Calculated properties

## C8O4Se2 (No. 29)
PBEsol+D3(BJ) results
electron band mass: 2.90 m_e

## CdF6Si (No. 148)
AM05 results
electron band mass: 0.61 m_e

## β-magnesium pyrophosphate
mTASK results
electron band mass: 0.49 m_e

## Na2SiN2 (C2/m), on the lattice of Na2CN2
LDA results
electron band mass: 0.29 m_e

## ordered Ba0.25Sr0.75Se0.25Te0.75 (No. 38), (010) in-plane biaxial strain of +1%
PBEsol results
remark: doubtful
electron band mass: 0.36 m_e

## Cl6SiSr (No. 225), constrained to the BaSiCl6 lattice
PBEsol+D3 results
electron band mass: 0.47 m_e

## MgTa2O6 (magnesium tantalate) (No. 136), under biaxial strain of -4.5% in the (001) plane, other dimensions fixed
SCAN+rVV10 results
electron band mass: 1.30 m_e

## brookite titanium dioxide (No. 61), +1.5% axial strain in the [100] direction
LDA results
electron band mass: 1.15 m_e
experiment: unstrained TiO2 (anatase, I41/amd): electron mass = 1 m_e (smallest effective mass, slightly oxygen-deficient)

## Lu3AlO6 (Cmc21), +3.6% biaxial strain in the (100) plane
PBEsol results
electron band mass: 0.35 m_e

## F7GaRbSc (No. 74)
mBEEF results
remark: doubtful
electron band mass: 0.82 m_e

## LuN2Nb (No. 194)
r²SCAN results
electron band mass: 0.33 m_e

## cubic HOY (No. 216)
HSE06 results
electron band mass: 0.61 m_e